First-principles data

## phoenicochroite (Pb₂CrO₅), carriers: holes
HSE06 results
hole mass in HSE06, in the lightest direction: 1.08 mₑ
assured density-of-states mass of the holes in HSE06: 3.84 mₑ
complexity factor of the holes in HSE06: 3.2
assured complexity factor of the holes in HSE06: 3.2
least vertical distance from the holes' band to the next, near its edge, in HSE06: 0.34 eV

## TiSn₄O₁₀ (P-42₁m, #113), carriers: holes
HSE06 results
hole mass in HSE06, in the lightest direction: 1.92 mₑ
assured density-of-states mass of the holes in HSE06: 2.68 mₑ
complexity factor of the holes in HSE06: 0.9
assured complexity factor of the holes in HSE06: 0.9
least vertical distance from the holes' band to the next, near its edge, in HSE06: 0.39 eV

## Li₂SnSiS₄ (I-42m, #121), carriers: holes
HSE06 results
hole mass in HSE06, in the lightest direction: 0.59 mₑ
hole mass in HSE06, in the heaviest direction: 0.71 mₑ
assured density-of-states mass of the holes in HSE06: 1.80 mₑ
complexity factor of the holes in HSE06: 4.9
assured complexity factor of the holes in HSE06: 4.9
least vertical distance from the holes' band to the next, near its edge, in HSE06: 0.41 eV

## CdSiAsP (Cc, #9), carriers: holes
HSE06 results
hole mass in HSE06, in the lightest direction: 0.17 mₑ
hole mass in HSE06, in the heaviest direction: 0.71 mₑ
assured density-of-states mass of the holes in HSE06: 0.36 mₑ
complexity factor of the holes in HSE06: 1.2
assured complexity factor of the holes in HSE06: 1.2
least vertical distance from the holes' band to the next, near its edge, in HSE06: 0.22 eV

## AgZn2O(BO3) (P21/c), carriers: holes
HSE06 results
hole mass in HSE06, in the lightest direction: 1.26 mₑ
hole mass in HSE06, in the heaviest direction: 7.30 mₑ
assured density-of-states mass of the holes in HSE06: 5.61 mₑ
complexity factor of the holes in HSE06: 3.9
assured complexity factor of the holes in HSE06: 3.2
least vertical distance from the holes' band to the next, near its edge, in HSE06: 0.00 eV

## AgMg2GaS4 (I-42m), carriers: holes
HSE06 results
hole mass in HSE06, in the lightest direction: 2.20 mₑ
hole mass in HSE06, in the heaviest direction: 5.69 mₑ
assured density-of-states mass of the holes in HSE06: 4.00 mₑ
complexity factor of the holes in HSE06: 3.2
assured complexity factor of the holes in HSE06: 1.7
least vertical distance from the holes' band to the next, near its edge, in HSE06: 0.07 eV

## cubic PbHfO₃, carriers: holes
HSE06 results
hole mass in HSE06, in the lightest direction: 0.50 mₑ
hole mass in HSE06, in the heaviest direction: 0.50 mₑ
assured density-of-states mass of the holes in HSE06: 1.14 mₑ
complexity factor of the holes in HSE06: 3.4
assured complexity factor of the holes in HSE06: 3.4
least vertical distance from the holes' band to the next, near its edge, in HSE06: 0.57 eV

## CdGa4As4S (R3m), carriers: holes
HSE06 results
hole mass in HSE06, in the lightest direction: 0.22 mₑ
hole mass in HSE06, in the heaviest direction: 10.77 mₑ
assured density-of-states mass of the holes in HSE06: 0.43 mₑ
complexity factor of the holes in HSE06: 1.5
assured complexity factor of the holes in HSE06: 1.5
least vertical distance from the holes' band to the next, near its edge, in HSE06: 0.16 eV

## Sn₃WO₆ (C2/c, #15), carriers: holes
HSE06 results
hole mass in HSE06, in the lightest direction: 1.32 mₑ
hole mass in HSE06, in the heaviest direction: 2.55 mₑ
assured density-of-states mass of the holes in HSE06: 3.19 mₑ
complexity factor of the holes in HSE06: 2.2
assured complexity factor of the holes in HSE06: 2.2
least vertical distance from the holes' band to the next, near its edge, in HSE06: 0.04 eV

## AgOF (P2₁/c, #14), carriers: holes
HSE06 results
hole mass in HSE06, in the lightest direction: 1.03 mₑ
hole mass in HSE06, in the heaviest direction: 2.24 mₑ
assured density-of-states mass of the holes in HSE06: 1.64 mₑ
complexity factor of the holes in HSE06: 1.1
assured complexity factor of the holes in HSE06: 1.1
least vertical distance from the holes' band to the next, near its edge, in HSE06: 0.21 eV

## CdSnI₄ (P2/m, #10), carriers: holes
HSE06 results
hole mass in HSE06, in the lightest direction: 0.72 mₑ
hole mass in HSE06, in the heaviest direction: 1.35 mₑ
density-of-states mass of the holes in HSE06: 1.04 mₑ
assured density-of-states mass of the holes in HSE06: 1.04 mₑ
complexity factor of the holes in HSE06: 1.0
assured complexity factor of the holes in HSE06: 1.0

## orthorhombic perovskite CaHfO₃, carriers: holes
HSE06 results
hole mass in HSE06, in the lightest direction: 0.71 mₑ
hole mass in HSE06, in the heaviest direction: 3.26 mₑ
assured density-of-states mass of the holes in HSE06: 1.74 mₑ
complexity factor of the holes in HSE06: 1.3
assured complexity factor of the holes in HSE06: 1.3
least vertical distance from the holes' band to the next, near its edge, in HSE06: 0.03 eV